Computed values

InGaZnO4 in the amorphous phase, O atom (bonded to 3 Ga; to 1 In and 2 Ga without the defect; 3.70 Å from the defect) at an O vacancy holding one H (charge -1; as H on metal; the missing O was bonded to 3 In and 1 Ga; nearest metals Ga at 1.5 Å, Zn at 1.9 Å, Ga at 2.2 Å, Zn at 3.2 Å and Ga at 3.3 Å)
functional: r²SCAN
remark: not checked against measurements; a learned potential made the glass; metals trap two of the electrons, and in HSE06 such forms are almost never as stable as charge +1; without the cell's charged background, about 0.2 eV higher per unit of positive charge; with the core hole its sign may differ
O 1s binding energy shift without final-state effects, relative to the O average in the defect-free film: -0.15 eV
initial-state O 1s core-level binding energy shift relative to the same atom in the defect-free structure: -0.40 eV

Hf0.5Zr0.5O2:(Al,Nb) in the polar Pca2₁ phase, on 12.5% and 12.5% of cation sites respectively, σ = 0, Hf12Zr12Al4Nb4O64 SQS (one configuration), monodomain, direction 1 = longest axis, direction 3 = +P defined from the fluorite structure
functional: r²SCAN
remark: not checked against measurements; uncertain, as one strain is very soft
piezoelectric tensor component d31: -108.0 pm/V
piezoelectric tensor component d32: 2.9 pm/V
piezoelectric tensor component d15: -37.7 pm/V
piezoelectric tensor component d24: -14.8 pm/V

amorphous Si3N4 with 4.3 NH2 and 4.3 NH per nm², reaction Hthd → thd* + H* (by O-H scission, opening one of the surface's Si-N bonds; Hthd = 2,2,6,6-tetramethyl-3,5-heptanedione (enol)), 2.33 nm² cell
functional: optB88-vdW//r²SCAN+rVV10
remark: r2SCAN+rVV10 missed its lab check on barriers; its edge-sharing tetrahedra may be unusually reactive; one patch of a glass that a learned potential made; the slab has a lower form
transition-state energy relative to the adsorbed state: 0.52 eV
ETS relative to the separated reactants: -0.51 eV

(0001)-oriented α-Al2O3 with a hydroxylated surface, 15.3 bridge-bonded OH per nm², reaction O-H* + SiH4 → O-SiH3* + H2 (first ligand exchange), 1.37 nm² supercell
functional: transition-state theory on HSE06-D3(BJ)//r²SCAN+rVV10
remark: r2SCAN+rVV10 missed its lab check on barriers
log rate (base 10, s⁻¹ per free site) with the gas at 1 Torr as the initial state, at 100 °C: -13.6
log rate (base 10, s⁻¹ per free site) with the gas at 1 Torr as the initial state, at 200 °C: -10.2
log rate (base 10, s⁻¹ per free site) with the gas at 1 Torr as the initial state, at 300 °C: -8.1
log rate (base 10, s⁻¹ per free site) with the gas at 1 Torr as the initial state, at 400 °C: -6.5
log10 of the rate constant in s⁻¹ from the adsorbed state at 100 °C: -8.5
log10 of the rate constant in s⁻¹ from the adsorbed state at 200 °C: -4.4

wurtzite ZnO alloyed with Sr at 8.33% of the cation sites, zero external stress, single Zn44Sr4O48 SQS cell, concerted ferroelectric switching via layered hexagonal geometry
functional: LDA
remark: not checked against measurements
ferroelectric switching barrier: 128.7 meV per formula unit
ΔE between final and initial polarization states, E_final − E_initial, with dopants kept on their original sites: 0.4 meV per formula unit
Psp (half the switching charge along c): 82.9 μC cm⁻²

perovskite-phase CaTiO3 with 2 interstitial hydrogen and 1 calcium vacancy for every 8 formula units, most favorable arrangement found, P1 symmetry, no external stress
functional: r²SCAN+rVV10
remark: not checked against measurements
mean calcium–ligand distance: 2.453 angstrom
d_min of Ca bonds: 2.299 angstrom
effective coordination number of Ca: 7.6
maximum Ca displacement from the ideal position: 0.37 angstrom
mean titanium–ligand distance: 1.941 angstrom
d_min of Ti bonds: 1.832 angstrom

gas-phase reaction GeMe2(NMe2)2 → GeMe(NMe2)2 + Me
functional: ωB97M-V//PBE0-D3(BJ)
enthalpy of bond dissociation at 298 K: 324.8 kJ mol⁻¹
ΔrG (298 K, 1 bar): 275 kJ mol⁻¹
ΔrG (500 K, 1 bar): 239 kJ mol⁻¹
ΔrG (700 K, 1 bar): 204 kJ mol⁻¹

fluorine-passivated β-Ga2O3(010) with 11.6 fluorine atoms per nm², reaction Ga* + 3 F* + 2 HNMe2(g) → Ga vacancy + GaF(NMe2)2(g) + 2 HF(g) at a top Ga atom (originally bonded to 3 F and 2 O), 1.37 nm² supercell
functional: HSE06-D3(BJ)//r²SCAN+rVV10
remark: r2SCAN+rVV10 missed its lab check on which materials etch; the surface is metastable, as it has a lower form
overall reaction energy, normalized per atom removed: 5.03 eV

gas-phase reaction SeI → Se + I
functional: PBE0-D3(BJ)
remark: spin-orbit coupling is treated only roughly
enthalpy of bond dissociation at 298 K: 202.9 kJ mol⁻¹
molar reaction entropy Δ_rS_m at 298 K and 1 bar: 94 J/(mol K)

pristine Co(0001), reaction Ru(dmbd)(CO)3 → C9H9O3Ru* + H* (by C-H scission; Ru(dmbd)(CO)3 = tricarbonyl(2,3-dimethylbutadiene)ruthenium), A = 0.84 nm², P = 10 Pa
functional: transition-state theory on r²SCAN+rVV10
remark: this method missed its lab check on sticking probabilities; crowded by its periodic images; with estimated vibrations
Arrhenius activation energy of the surface reaction starting from the adsorbed state at 250 °C: 0.53 eV
log10(A / s⁻¹) for the reaction from the adsorbed state at 250 °C: 13.3
lg(k/s⁻¹) for the reaction starting from the adsorbed state, 250 °C: 8.2
log10(k_rev/s⁻¹) at 250 °C: 6.2
log10 of the reaction probability per impingement at T = 250 °C: 0.0

diamond (C), silicon interstitial (Si_i), neutral charge state, spin magnetic moment 2 μB
functional: HSE06
remark: from a small supercell, whose images affect the defect strongly
nearest-neighbor Si–C distance: 1.67 angstrom
bond-stretching force constant k between Si and its nearest C neighbor: 29.0 eV/Å²
silicon–carbon separation for the 2nd to 3rd closest neighbouring carbon atoms: 1.71 angstrom
Si–C stretching force constant for the 2nd to 3rd nearest C atoms: 30.8 eV/Å²
Si–C distance (4th nearest C atom): 1.71 angstrom
spring constant along the line from silicon to the 4th closest carbon atom: 28.9 eV/Å²

gas-phase reaction GeEt4 + NH3 → GeEt3(NH2) + C2H6
functional: ωB97M-V//PBE0-D3(BJ)
remark: not checked against measurements
298 K reaction enthalpy: -23.5 kJ mol⁻¹
ΔrG (298 K, 1 bar): -30 kJ mol⁻¹
ΔrG (500 K, 1 bar): -36 kJ mol⁻¹
ΔrG (700 K, 1 bar): -42 kJ mol⁻¹

reaction Al(C2H5)2(EtCp)* → Al(C2H5)(EtCp)* + C2H5* on Al/Co-terminated CoAl(110)
functional: RPBE//rev-vdW-DF2
remark: this method puts whole depositions too far uphill; the program warned about an electronic state
ΔE_rxn (species adsorbed separately): -0.43 eV

a-SiO2 (4.1 Si-CH3/nm²), surface O atom (bonded to Si, and to O of the adsorbate; 1.5 Å below the adsorbate-free surface's top heavy atom) beside adsorbed atomic O, surface coverage 0.69 nm⁻²
functional: r²SCAN ΔSCF on r²SCAN+rVV10 geometries
remark: its lab check passed, but had no case like this; one small patch, and a learned potential made the glass; at best metastable, as a reacted form is lower; a bond of the surface opens
O 1s XPS shift due to initial-state effects, measured from the substrate's own peak: 1.16 eV

zinc blende AlN with Mg on 12.5% of the cation sites and Mo on 4.17% of the cation sites, stress-free, one quasi-random Al40Mg6Mo2N48 cell
functional: PBEsol
remark: not checked against measurements
energy relative to the wurtzite phase: 48.9 meV per formula unit

BN_ads → B_ads + N_ads on CoSi(100), Co/Si-terminated
functional: rev-vdW-DF2
remark: this method missed its lab check; the saddle has no imaginary mode on a rigid slab
activation energy from the adsorbed reactant: 1.76 eV